Computed values

* Ta3C2 in R-3c: r²SCAN, from the Fermi surface direction-averaged plasma frequency 3.92 eV